Calculated properties

At the r2SCAN with HSE06 band edges level, interstitial Mg in Mg6Se5S (C2/m) (remark: further charges may be stable) shows a spectral width of the emission at room temperature (h⁺ capture, initial q = +1) of 0.46 eV.